DFT results

Task: estimate the r2SCAN meta-GGA result for Ba2Sr(O2)3 (P-62m).
Answer: density 4.51 g/cm³, energy above competing phases 84 meV/atom and cohesive energy 4.55 eV/atom

Q: What does DFT (PBE) give for orthorhombic Ti2NdSrO6 (Pmn21)?
A: The density is 5.78 g/cm³, the energy above competing phases is -3 meV/atom and the states at Fermi level is 0.32 per eV per atom.

Q: What does r2SCAN meta-GGA give for trigonal KB2O3F (P321)?
A: The density is 2.64 g/cm³, the energy above competing phases is 15 meV/atom and the cohesive energy is 5.95 eV/atom.

Task: estimate the r2SCAN meta-GGA result for tetragonal TaRuK2O6 (P4/mmm).
Answer: density 6.20 g/cm³ and cohesive energy 5.44 eV/atom

Task: estimate the r2SCAN+rVV10 result for HgF2 (P-62m).
Answer: density 10.48 g/cm³ and cohesive energy 2.49 eV/atom
Experimentally, HgF2 (Fm-3m) has a cohesive energy of 2.25 eV per atom (heats of formation).

Task: estimate the r2SCAN meta-GGA result for tetragonal AlMnSi (I4mm).
Answer: density 5.13 g/cm³, energy above competing phases -24 meV/atom and cohesive energy 4.12 eV/atom

Q: What does r2SCAN meta-GGA give for Hf4Ta2O13 (Ima2)?
A: The density is 10.66 g/cm³, the energy above competing phases is 38 meV/atom and the cohesive energy is 7.62 eV/atom.

Task: estimate the r2SCAN+U result for triclinic TcCrMn2O6 (P1).
Answer: density 5.60 g/cm³

Q: What does r2SCAN+rVV10 give for tetragonal RaTe2 (I4/mcm)?
A: The density is 6.45 g/cm³, the energy above competing phases is 9 meV/atom and the cohesive energy is 3.58 eV/atom.

Task: estimate the r2SCAN+U result for monoclinic V3Li2O7 (C2/m).
Answer: density 3.86 g/cm³ and energy above competing phases 125 meV/atom

Q: What does r2SCAN meta-GGA give for β-HfNBr?
A: The density is 7.93 g/cm³, the energy above competing phases is -148 meV/atom and the cohesive energy is 6.10 eV/atom.

Task: estimate the r2SCAN+rVV10 result for monoclinic ScRbF4 (P21/m).
Answer: density 3.33 g/cm³ and cohesive energy 5.35 eV/atom